DD-PBE0 on HSE06 geometries gives Si on Ga's site next to a vacancy of Ga in zinc-blende GaP (F-43m) (charge +1, spin 3/2, about Cs symmetry, nucleus: P with 3 Ga at 2.35 to 2.36 Å, with the most spin) (remark: the ground state is unsure) a local spin population from Voronoi analysis of 0.618 electrons.
r2SCAN on HSE06 geometries gives C on O's site next to Ti on Hf's site in HfZrO4 (Pc) (polar orthorhombic phase, Hf and Zr in alternate (001) planes, charge +1, spin 1/2, on the O site with 2 Hf and 1 Zr at a mean 2.11 Å, about C1 symmetry, nucleus: Zr with 6 O at 2.03 to 2.28 Å and 1 C at 2.59 Å, 2.59 Å from the atom with the most spin) (remark: this charge is never the stable one) a local spin population from Voronoi analysis of 0.087 electrons.
HSE06 hybrid DFT predicts that a substitutional Cu impurity in diamond-cubic Ge (Fd-3m) (at the measured lattice, charge -2, spin 1/2, about Cs symmetry, nucleus: Cu with 4 Ge at 2.30 to 2.35 Å, part of the defect, 2.35 Å from the atom with the most spin) (remark: probably depends on the cell's size; sensitive to the k-mesh) has a local spin population from Voronoi analysis of 0.166 electrons, a l = 0 projected spin population in the atom's PAW sphere of -0.001 electrons, a Np↑ − Np↓ in the atom's PAW sphere of 0.024 electrons and a d-orbital spin population in the atom's PAW sphere of 0.074 electrons.
r2SCAN on HSE06 geometries gives a Rh interstitial in 4H-SiC (4H polytype, charge +2, spin 1/2, about Cs symmetry, nucleus: Si with 4 C at 1.87 to 1.90 Å, 4.02 Å from the atom with the most spin, mean of 2 alike) a local spin population from Voronoi analysis of 0.007 electrons.
HSE06 hybrid DFT gives a substitutional C impurity at the O site complexed with a substitutional Ca impurity at the Zr site in baddeleyite (ZrO2) (charge -1, spin 1/2, on the O site with 3 Zr at a mean 2.09 Å, about C1 symmetry, nucleus: Zr with 6 O at 2.05 to 2.31 Å and 1 C at 2.25 Å, 2.25 Å from the atom with the most spin) a local spin population from Voronoi analysis of 0.018 electrons, a l = 0 projected spin population in the atom's PAW sphere of -0.001 electrons, a d-orbital spin population in the atom's PAW sphere of 0.008 electrons and a f-projected spin magnetization within the atom's PAW sphere of 0.001 electrons.
PBEsol on HSE06 geometries gives a substitutional S impurity complexed with a substitutional Zn impurity in diamond cubic Si (Fd-3m) (charge +1, spin 1/2, about Cs symmetry, nucleus: Si with 4 Si at 2.35 to 2.37 Å, 2.36 Å from the atom with the most spin, mean of 2 alike) (remark: probably depends on the cell's size) a local spin population from Voronoi analysis of 0.030 electrons.
r2SCAN on HSE06 geometries gives a substitutional Hf impurity at the La site complexed with an O self-interstitial in hexagonal La2O3 (P-3m1) (charge 0, spin 1/2, about Cs symmetry, nucleus: La with 7 O at 2.37 to 2.72 Å, 2.42 Å from the atom with the most spin) (remark: this charge is never the stable one) a local spin population from Voronoi analysis of 0.016 electrons.
r2SCAN on HSE06 geometries gives La on Hf's site next to La on Hf's site in HfO2 (Pca21) (charge -1, spin 1/2, about C1 symmetry, nucleus: Hf with 7 O at 2.03 to 2.23 Å, 2.23 Å from the atom with the most spin) (remark: this charge is never the stable one; the defect's images may have set the spin's place; the electron may be partly the host's own) a local spin population from Voronoi analysis of -0.004 electrons.
PBEsol on HSE06 geometries gives a substitutional Rh impurity at the Ti site in antiferrodistortive TiSrO3 (charge 0, spin 1/2, about C1 symmetry, nucleus: Ti with 6 O at 1.87 to 2.04 Å, 3.95 Å from the atom with the most spin) (remark: some of the distortion may be the host's own) a local spin population from Voronoi analysis of -0.002 electrons.
r2SCAN on HSE06 geometries predicts that a substitutional Tc impurity at the Si site in beta-Si3N4 (charge -2, spin 1/2, about C1 symmetry, nucleus: N with 2 Si at 1.64 Å and 1 Tc at 2.05 Å, 2.05 Å from the atom with the most spin) has a local spin population from Voronoi analysis of 0.053 electrons.
HSE06 hybrid DFT gives Cr on Sn's site in rutile SnO2 (P42/mnm) (charge 0, spin 1, about D2h symmetry, nucleus: Sn with 6 O at 2.05 to 2.08 Å, 3.16 Å from the atom with the most spin, mean of 2 alike) a local spin population from Voronoi analysis of 0.007 electrons, a l = 0 projected spin population in the atom's PAW sphere of 0.007 electrons, a Np↑ − Np↓ in the atom's PAW sphere of 0.004 electrons and a d-orbital spin population in the atom's PAW sphere of 0.001 electrons.
PBEsol on HSE06 geometries predicts that Li on Ga's site next to Zr on Ga's site in beta-Ga2O3 (C2/m) (charge 0, spin 1/2, on the Ga site with 4 O at a mean 1.84 Å and the Ga site with 6 O at a mean 2.00 Å, about C1 symmetry, nucleus: Ga with 6 O at 1.92 to 2.07 Å, 2.0 Å from the atom with the most spin) has a local spin population from Voronoi analysis of -0.005 electrons.